First-principles data

Sc$_{2}$MoAs$_{2}$S$_{2}$ (R3m) by r2SCAN => volume 20.9 Å³/atom
Pb$_{4}$Lu$_{2}$O$_{7}$ (P2$_{1}$) by r2SCAN with independent particles and HSE06's gap, at long wavelengths => long-wave birefringence by independent particles 0.021, long-wave refractive index by independent particles 2.22
Zn$_{3}$GaO$_{4}$ (I-42m) by linear response in r2SCAN => electron-phonon coupling λ 0.30
Li$_{2}$BeF$_{4}$ (dilithium tetrafluoroberyllate) (Cmcm) by r2SCAN => static dielectric constant 7.8
MoFe$_{2}$B$_{2}$ (P4/mbm) by r2SCAN => magnetic moment 0.00 μB/atom
LiRuPdSb (P4/nmm) by r2SCAN => magnetic moment 0.00 μB/atom
MgAl$_{2}$Te$_{4}$(211) (I-4) by r2SCAN+rVV10 => surface energy 0.56 J/m2
Ca2Cu3Zn8Al6 (R-3m), (10-11) surface by PBEsol => work function 4.02 eV
LiY$_{2}$MgSn$_{2}$Bi$_{2}$ (P-4m2) by r2SCAN+rVV10 => volume 25.8 Å³/atom
Cu$_{2}$V$_{2}$O$_{7}$ (copper divanadate) (P2$_{1}$/c) by r2SCAN+U => magnetic moment 0.00 μB/atom
KBeH$_{3}$ (P6$_{3}$/mmc) by r2SCAN => magnetic moment 0.00 μB/atom
Zn$_{9}$Ga$_{4}$Te$_{11}$(100) (Pm) by r2SCAN => surface energy 0.33 J/m2
vacancy-ordered double perovskite cesium hexaiodoplatinate(IV), carriers: holes by HSE06 => least vertical distance from the holes' band to the next, near its edge, in HSE06 0.00 eV
ZnIn$_{2}$SiAs$_{4}$ (I-42m) by HSE06 => calculated least direct gap 1.11 eV, calculated band gap with spin-orbit coupling 0.99 eV
trigonal barium silicide, spin-orbit: if heavy by linear response in r2SCAN => electron-phonon coupling λ 0.35
LiBeP (P6$_{3}$mc) by r2SCAN => density 2.16 g/cm³, energy above competing phases 45 meV/atom, cohesive energy 3.54 eV/atom [measured: LiBeP (anti-PbFCl type, P4/nmm): density = 1.98 g/cm³]
BaPd3Sb5 (P6/mmm) by r2SCAN => highest vibration at Γ, without the longitudinal shift 215 cm⁻¹, lowest optical vibration -83 cm⁻¹
Ge3P5 (C2/m) by HSE06 => formation energy 0.01 eV/atom
MnTe$_{2}$ (manganese ditelluride) (P-3m1) by r2SCAN, from the optical spectrum => plasma energy of the free electrons 3.98 eV
Cd4Te3Se (P-43m) by r2SCAN+rVV10 with the gap of HSE06, with independent particles => highest principal refractive index at 1550 nm 2.69
Co$_{2}$InP (Pmmn), spin-orbit: if heavy by r2SCAN => phonon-limited resistivity at 300 K along the best direction in r2SCAN, with any correction for spin-orbit coupling 9.04 μΩ cm, ratio of the highest to the lowest resistivity by direction in r2SCAN, with any correction for spin-orbit coupling 2.20, phonon-limited resistivity at 77 K by Ziman's formula in r2SCAN, with any correction for spin-orbit coupling 1.83 μΩ cm, rise of the phonon-limited resistivity with temperature at 300 K in r2SCAN, with any correction for spin-orbit coupling 0.375 % per K, Drude lifetime of the electrons at 300 K in r2SCAN, with any correction for spin-orbit coupling 18.4 fs, plasma energy in r2SCAN, with any correction for spin-orbit coupling 4.60 eV
LiRu7Rh4 (P-6m2), no spin by r2SCAN => volume 13.6 Å³/atom
Sc$_{6}$Zr$_{2}$N$_{7}$ (Fm-3m) by r2SCAN => magnetic moment 0.00 μB/atom
Ba$_{2}$OsH$_{6}$ (Fm-3m) by r2SCAN => volume 14.5 Å³/atom
Tl$_{2}$La$_{2}$GeSiO$_{8}$ (P2$_{1}$), temperature: 300 by r2SCAN => lattice thermal conductivity in r2SCAN at 300 K in the best direction 1.50 W/(m K), mean lattice thermal conductivity with one isotope of each element at 300 K by the Boltzmann equation in r2SCAN 1.46 W/(m K), share of the heat-carrying phonons' scattering that is by four-phonon collisions at 300 K by the Boltzmann equation in r2SCAN 7.2 %, free path beyond which half of the heat is carried at 300 K by the Boltzmann equation in r2SCAN 26.4 nm, lattice thermal conductivity along a at 300 K by the Boltzmann equation in r2SCAN 1.37 W/(m K), lattice thermal conductivity along b at 300 K by the Boltzmann equation in r2SCAN 1.50 W/(m K)
MgTiCl$_{6}$ (P-31m) by r2SCAN+U+rVV10 => shear modulus 8 GPa, Young's modulus 19 GPa
Ag8BrCl (P4/nmm) by rev-vdW-DF2 => density 8.08 g/cm³, energy above competing phases 33 meV/atom, states at Fermi level 0.26 per eV per atom
Ca$_{2}$TaNbO$_{4}$F$_{2}$ (Pma2), temperature: 300 by Boltzmann equation in r2SCAN => mean width of the phonons, as a share of their frequency, in r2SCAN at 300 K 0.9 %, share of the lattice thermal conductivity that is tunnelling between modes at 300 K by the Boltzmann equation in r2SCAN 5.35 %
Hg2Nb2O7 (Fd-3m) by r2SCAN => volume 13.1 Å³/atom
ZnCo$_{2}$O$_{4}$ (zinc cobaltite) (P2/m) by r2SCAN, at 300 K with vibrations => volume at 300 K with vibrations by r2SCAN 9.60 Å³ per atom
Y$_{2}$WN$_{4}$ (Pnma) by r2SCAN => volume 15.4 Å³/atom
Pt$_{2}$ZrO$_{4}$ (I4$_{1}$/a) by r2SCAN => bulk modulus 233 GPa